{"compound": "monoclinic HfO2", "space_group": "P21/c", "system": "Nb on Hf's site next to Si on Hf's site, charge -1, C1 symmetry", "method": "HSE06 at r²SCAN's lattice", "mean distance from Si to 2 O neighbours (for the defect's Si) [Å]": 1.711}
{"compound": "a-GaZnO (Ga:Zn = 2:1)", "system": "Ga atom (bonded to 4 O; 2.35 Å from the defect) at interstitial H (charge +1; as a hydroxyl; nearest metals Ga at 2.3 Å, Ga at 2.5 Å, Ga at 2.5 Å, Ga at 2.7 Å and Zn at 2.8 Å)", "method": "LAK on r²SCAN geometries", "remark": "such values missed their lab check; a learned potential made the glass; includes a lasting rearrangement of the glass", "quadrupole coupling C_Q of ⁷¹Ga [MHz]": -15.8}
{"compound": "heavily doped GaAs (F-43m) with 1.56% substitution of As by Sb ([Sb] = 3.4×10²⁰ cm⁻³)", "system": "periodically repeated neutral dopants, lattice constants fixed at the undoped r2SCAN values, no SOC", "method": "LAK on r²SCAN geometries", "remark": "not checked against measurements", "shift of the valence band edge on doping (aligned at the host's cores) [eV]": 0.026, "spectral weight kept by the valence band edge [%]": 98, "share of the valence band edge on Sb [%]": 3.7, "shift of the conduction band edge on doping (aligned at the host's cores) [eV]": 0.015, "spectral weight kept by the conduction band edge [%]": 97, "share of the conduction band edge on Sb [%]": 0.3}
{"compound": "fluorite calcium difluoride", "system": "Y_Ca-V_Ca pair, ground-state configuration in each charge state", "method": "r²SCAN", "remark": "not checked against measurements", "relaxation volume (charge -1, Fermi level at the valence band top) [Å³]": 10.1, "relaxation volume (charge -1, Fermi level at the conduction band bottom) [Å³]": -0.7, "slope of the formation energy with tensile biaxial strain in the (001) plane (charge -1, Fermi level at the valence band top, minimum over orientations) [meV/%]": -85, "slope of the formation energy with tensile biaxial strain in the (001) plane (charge -1, Fermi level at the valence band top, maximum over orientations) [meV/%]": -79, "slope of the formation energy with tensile strain under uniaxial stress along [110] (charge -1, Fermi level at the valence band top, minimum over orientations) [meV/%]": -25, "slope of the formation energy with tensile strain under uniaxial stress along [110] (charge -1, Fermi level at the valence band top, maximum over orientations) [meV/%]": -20}
{"compound": "CH3* on Al-terminated RuAl(100) at a preadsorbed Cp coverage of 3.1 nm⁻²", "system": "1.61 nm² surface supercell", "method": "RPBE//rev-vdW-DF2", "remark": "the same calculation in rev-vdW-DF2 missed its lab check on clean surfaces", "adsorption energy (negative if bound) [eV]": -1.24}
{"compound": "substitutional F on a top-layer site of the ferromagnetic Ni(100) surface", "system": "relaxed F position: off-site", "method": "BEEF-vdW on rescaled rev-vdW-DF2 geometries", "remark": "the same calculation in rev-vdW-DF2 missed its lab check on pure metals", "substitution energy (F taken from gaseous HF minus ½ H2, Ni returned to ferromagnetic solid Ni) [eV]": -0.12, "segregation energy (from the like site 5.2 Å deep, negative if this site is favored) [eV]": -2.99}
{"compound": "MoP (molybdenum monophosphide)", "space_group": "P-6m2", "system": "vacancy-assisted palladium migration, substitutional on the P site, paired with V_P", "method": "optB86b-vdW on r²SCAN geometries", "remark": "the same calculation in r2SCAN missed its lab check", "activation energy of diffusion at a fixed vacancy concentration [eV]": 1.67}
{"compound": "initially bare W(110), then modified (added F: 4.7 per nm²)", "system": "recoil ejection of WF from the surface, kick along the outward normal to the group WF as a whole with ligands that it shared with its neighbours, which has 10 W-W, 1 W-F and 1 F-W bonds to the surface and whose W lies 1.52 Å below the highest atom, 0.85 nm² cell at 0 K, one trajectory after a recoil of 11.75 eV", "method": "r²SCAN molecular dynamics", "magnetic moment within the WF's atomic spheres (at 16.11 fs) [μB]": 0.00, "magnetic moment within the WF's atomic spheres (at 33.52 fs) [μB]": 0.00, "magnetic moment within the WF's atomic spheres (at 51.32 fs) [μB]": 1.50, "magnetic moment within the WF's atomic spheres (at 74.58 fs) [μB]": 2.78, "magnetic moment within the WF's atomic spheres (at 98.11 fs) [μB]": 3.12, "magnetic moment within the WF's atomic spheres (at 132.54 fs) [μB]": 3.57}
{"compound": "Ta(110) with 0.8 F per nm² on its terrace", "system": "etch step *TaF3 + *F → TaF4(g) (the Ta is an adatom, and takes F from the terrace), 1.23 nm² cell", "method": "RPBE//r²SCAN+rVV10", "remark": "not checked against measurements; the open-shell product is less sure", "desorption energy of the gaseous product [eV]": 2.27}
{"compound": "Si vacancy with added 4 H near the interface of SiO2 on Si0.75Ge0.25(110) strained to Si", "system": "2.9 angstroms inside the Si0.75Ge0.25 from interface 1", "method": "HISS", "remark": "one site in one model; shallow levels aren't counted", "stable charge across the gap of Si0.75Ge0.25 [e]": 0.00}
{"compound": "antipolar orthorhombic (Pbca) HfO2 with Sr on 6.25% of the cation sites and compensating vacancies on 3.12% of the O sites", "system": "clamped to the polar phase's (001) plane at +2% biaxial strain, in its own lowest orientation, one quasi-random Hf30Sr2O62 cell", "method": "r²SCAN+rVV10", "remark": "not checked against measurements", "shortest edge of the pseudocubic cell [Å]": 4.965, "middle edge of the pseudocubic cell [Å]": 5.122, "longest edge of the pseudocubic cell [Å]": 5.363}
{"compound": "nitrided SiO2 on 4H-SiC(11-20)", "system": "Si atom (bonded to 1 H at 1.49 Å and 4 O at 1.67 to 1.75 Å; bonded to the added H; 3.5 Å into the amorphous SiO2 from the interface) at interstitial H (charge -1; 3.5 Å into the amorphous SiO2 from the interface) in a stack", "method": "r²SCAN ΔSCF on HSE06 geometries", "remark": "atoms' shifts narrowly missed their lab check; one small model of the interface; the frozen core made Si's shifts 12% too large in test molecules", "core-level Si 2p binding-energy shift (relative to the same atom without the defect) [eV]": -2.26}
{"compound": "aqueous cleavage of the Si-P bond of SiH2(OH)-PH2 (a cluster model of phosphorus-doped silicon) by F⁻ with NH4⁺", "system": "microsolvated by 3 additional H2O, c(preassociated etchant) = 1 mol/L, associative path", "method": "ωB97M-V/SMD//B3LYP-D4", "remark": "this method missed its lab check", "electronic energy of the reactant complex relative to the separated reactants [kJ/mol]": -41.7, "electronic energy of the first transition state relative to the separated reactants (Si-F forms) [kJ/mol]": -20.9, "electronic energy of the first intermediate relative to the separated reactants (adduct) [kJ/mol]": -35.3, "electronic energy of the second transition state relative to the separated reactants (Si-P breaks) [kJ/mol]": -8.9, "electronic energy of the second intermediate relative to the separated reactants (with the bond broken and a new group on the center) [kJ/mol]": -16.3, "electronic energy of the third transition state relative to the separated reactants (H transfer) [kJ/mol]": -13.6}
{"compound": "wurtzite gallium mononitride", "space_group": "P63mc", "system": "K_Ga, charge +1, spin 3/2, about Cs symmetry, nucleus: Ga with 4 N at 1.92 to 1.96 Å, 1.96 Å from the atom with the most spin, mean of 2 alike", "method": "r²SCAN on HSE06 geometries", "remark": "a state with opposed spins is lower; the ground state is unsure", "quadrupole coupling eQVzz/h of ⁶⁹Ga [MHz]": 18.0, "net spin on the atom (in its Voronoi cell) [electrons]": -0.005}
{"compound": "bare TiN(100)", "system": "reaction CoCp2 → Co(C5H5)* + C5H5* (dissociative adsorption), 1.16 nm² cell", "method": "rev-vdW-DF2//r²SCAN+rVV10", "remark": "not checked against measurements", "reaction energy (from the separated reactants to the product, at the best site found) [eV]": -2.64}
{"compound": "single Ni adatom on Mo(110) with both in-plane lattice constants reduced by 3%", "method": "transition-state theory on PBEsol with r²SCAN+rVV10's prefactor", "remark": "not checked against measurements", "rate per path of hopping in the easiest direction (25 °C) [s⁻¹]": 61000, "rate per path of hopping in the easiest direction (100 °C) [s⁻¹]": 1.9e+06, "rate per path of hopping in the easiest direction (250 °C) [s⁻¹]": 9.8e+07, "rate per path of hopping in the easiest direction (400 °C) [s⁻¹]": 8.6e+08}